BiZr2P (space group P6_3/mmc, no. 194) by r2SCAN meta-GGA -> volume 22.0 Å³ per atom
Al2RhY (space group Cmcm, no. 63) by r2SCAN meta-GGA -> permittivity at 633 nm (ε1) -3.9, permittivity at 633 nm (ε2) 17